Computed values

## ScBr₂ (space group P6₃/mmc)
r2SCAN+D4 results
incompressibility: 24 GPa

## NbCo2 (space group Fd-3m)
LDA results
incompressibility: 279 GPa

## K₂InGaSeS₃ (space group C2/c)
r2SCAN results
incompressibility: 29 GPa

## Cu₅SeS₂ (space group Cmc2₁)
r2SCAN results
incompressibility: 79 GPa

## Dy₂Ru₂Sn (space group Immm)
r2SCAN results
incompressibility: 114 GPa

## Mo₂CCl₂ (space group P3̄m1)
r2SCAN+rVV10 results
incompressibility: 67 GPa

## Pb₂RhTaO₆ (space group Fm3̄m)
r2SCAN results
incompressibility: 193 GPa

## Ho₃Sc₂Ga₃O₁₂ (space group Ia3̄d)
r2SCAN results
incompressibility: 170 GPa